r2SCAN with HSE06 band edges gives an interstitial Co atom in orthorhombic lead zirconium oxide (remark: a lower state may be missing; a further charge may be stable) a maximum stable charge state of 5 e.
RPBE on r2SCAN geometries gives Bi on the N site in ZrN (zirconium mononitride) [Fm-3m] (remark: not checked against measurements) a Bi impurity formation energy, referenced to bulk Bi and N2 of 10.50 eV.
LAK on r2SCAN geometries predicts that an O atom (bonded to 3 Ga; 3.15 Å from the defect) at an O vacancy holding one H (charge +1; as H on metal; the missing O was bonded to 3 Ga; nearest metals Ga at 1.9 Å, Ga at 2.2 Å, Ga at 2.6 Å, Ga at 2.7 Å and Ga at 2.9 Å) in Ga2O3 (amorphous) (remark: such values missed their lab check; a learned potential made the glass) has a C_Q (e²qQ/h) of ¹⁷O of 4.79 MHz.
ωB97M-V//ωB97X-D3(BJ) predicts that the product complex of the vapor-phase ligand redistribution TaI5 + GeH4 → TaHI4 + GeH3I (calculated as a singlet) (remark: not checked against measurements) has a ΔH(298 K) relative to separated reactants of -7.4 kJ mol⁻¹.
HSE06 (partly with r2SCAN force constants) + T-matrix and Boltzmann transport predicts that an interstitial Ta atom in GaAs (gallium(III) arsenide) (charge state +2, 3 unpaired electrons, free-carrier scattering neglected, defect concentration 1 × 10²⁰ cm⁻³) (remark: the same calculation in r2SCAN missed its lab check on dopants that give free carriers; the defect's scattering is probably a little low; leaves out scattering by the defect's spin or reorientation) has a lattice thermal conductivity at room temperature with defect scattering from force-constant changes only (defect mass neglected) of 28.7 W/mK.
RPBE//rev-vdW-DF2 gives the reaction Ir(CH2CHCH2)(CO)3(g) + 19/2 O3(g) → Ir(s) + 6 CO2(g) + 2 H2(g) + 19/2 O2(g) + 1/2 H2O(g) (remark: this method missed its lab check, putting depositions too far uphill) an electronic contribution to the reaction energy of -34.30 eV, a Δ_rG at 200 °C, p_i = 1 bar for every gas of -39.02 eV, a Δ_rG at 300 °C, p_i = 1 bar for every gas of -39.97 eV and a Δ_rG at 400 °C, p_i = 1 bar for every gas of -40.91 eV.
r2SCAN+rVV10 predicts that the reaction O-H* + AlMe3 → O-AlMe2* + CH4 (first ligand exchange) on (0001) surface of β-Si3N4 covered with OH (6.0 nm⁻²) and NH (6.0 nm⁻²) (A_cell = 1.50 nm²) has an Al–O interatomic distance for the new bond in the product structure of 1.73 Å.
HSE06 gives W on the Zn site in Zn4SeS3 [P-43m] (ordered alloy) (remark: a charge may not be stable) a lowest stable charge state q of -1 e.
r2SCAN on r2SCAN+rVV10 geometries gives a Ti atom (in C12H30N3Ti; bonded to 3 N, and to O of the surface) of the adsorbed product of the step O-H* + Ti(NEt2)4 → O-Ti(NEt2)3* + HNEt2 on anatase TiO2(001) hydroxylated to 4.7 terminal OH groups/nm² (surface concentration Γ = 0.78 nm⁻²) (remark: the real surface's full reconstruction is left out; the product may have lower forms) a Ti Bader charge (ground state) of 2.03 e, a QTAIM charge of Ti in the presence of the core hole, including the hole's charge of 1.77 e and a ΔN_Bader of the adsorbate (core-hole state minus ground state, overestimates charge transfer) of 0.18.
r2SCAN ΔSCF on r2SCAN+rVV10 geometries gives an I atom (bonded to Ti, and to Ru of the surface; one of 2 alike) of intact adsorbed TiI4 on bare Ru(0001) (coverage 0.99 per nm²) (remark: its lab check passed, but had no case like this; partly dissociated, with a bond stretched by over 18%; at best metastable, as a reacted form is lower) an I 3d5/2 core-level binding energy relative to E_F (calibrated against one experimental peak) of 619.62 eV.
HSE06 predicts that an O vacancy holding one H in amorphous In-Sn oxide (In:Sn = 9:1) (mean over sites) (remark: a learned potential made the glass; not checked against measurements; in r2SCAN it would probably ionise first at most sites) has a lowest E_b, metal-bound H → OH, single hop, charge +1 of 1.35 eV and a lowest barrier for a single H hop between metal atoms, charge state +1 of 1.40 eV.
DD-r2SCAN predicts that a C–Si defect pair (C_O–Si_Al) in sapphire (aluminium oxide) (minimum-energy configuration at every charge state) (remark: not checked against measurements) has a relaxation volume of the defect with charge +1, electron chemical potential at the VBM of 2.5 Å^3 and a relaxation volume of the defect with charge +1, electron chemical potential at the CBM of 10.5 Å^3.
r2SCAN ΔSCF on r2SCAN+rVV10 geometries predicts that a Ti atom (bonded to 4 Cl, and to O of the surface) of intact adsorbed TiCl4 on fluorinated monoclinic HfO2(001), with 7.6 bridging F per nm² (coverage 0.95 per nm²) (remark: not checked against measurements; one of several forms of this termination; the surface is metastable, as it has a lower form; less sure, as electrons probably drifted into a level that the hole pulls down; less sure for a transition metal in a compound) has a Ti 2p3/2 core-level shift with respect to Ti bound to 4 Cl atoms in gaseous TiCl4 of -0.97 eV and a final-state component ΔE_final of the Ti 2p3/2 shift from Ti bonded to 4 Cl in TiCl4 gas of -1.30 eV.
binary-encounter-Bethe (BEB) theory on Hartree-Fock orbitals with an ωB97M-V threshold gives gaseous Zn(NHtBu)2 (name: bis(tert-butylamido)zinc) (remark: this method missed its lab check) a peak value of the total electron ionisation cross-section Q_ion of 28.2 Å².
RPBE ΔSCF on r2SCAN+rVV10 geometries gives a surface W atom (bonded to H and 10 W, and to C and Ga of the adsorbate; 0.1 Å above the adsorbate-free surface's top heavy atom; one of 3 alike) beside intact adsorbed GaEt3 on adsorbate-free W(110) (surface concentration Γ = 0.88 nm⁻²) (remark: its lab check passed, but had no case like this; at best metastable, as a reacted form is lower) a W 4f7/2 core-level binding energy relative to E_F (calibrated against one experimental peak) of 31.31 eV and a W 4f7/2 BE shift from the substrate signal of -0.08 eV.
r2SCAN+rVV10 gives perovskite-type RbNbO3 (stress-free, space group Amm2, pseudocubic axes a ≤ b ≤ c) (remark: not checked against measurements; the perovskite cell is probably only metastable; one mode may be slightly unstable) a polar displacement parallel to a averaged over niobium sites of 0.000 Å, a polar displacement parallel to b averaged over niobium sites of 0.172 Å and an average Nb polar off-centering along c of 0.172 Å.